Calculations on As on Hf's site in monoclinic HfO2 (P21/c) (charge +1) with DFT (PBEsol) yield a d(As–O) for the 7th nearest O atom of 2.87 Å and an As–O stretching force constant for the 7th nearest O atom of -1.6 eV/Å².